DFT results

Crystal & Symmetry & System & Functional & Result \\
\hline
orthorhombic Sr$_4$AgPSe$_2$ & Cmcm & ISPIN = 1 & DFT (r2SCAN) & ΔE$_f$ -1.6 eV per atom \\
PdRuF7 & Imma & - & r²SCAN+rVV10 & density ρ 4.36 g/cm³; decomposition energy ΔE$_d$ (compound minus competing phases) 13 meV atom⁻¹; atomisation energy per atom 3.69 eV per atom; N(E$_F$) 0.14 per eV per atom \\